O-precovered Ru(10$\bar{1}$5) (8.9 O per nm²) with adsorbed CHOH, surface cell area 1.35 nm² by r²SCAN+rVV10//rev-vdW-DF2 (remark: the same calculation in rev-vdW-DF2 missed its lab check on clean surfaces; the search may have missed a lower arrangement of the layer) → formation energy (against CH4(g), H2O(g) and H2(g)) 1.40 eV, change in adsorption energy from the clean surface (positive if weaker) 0.49 eV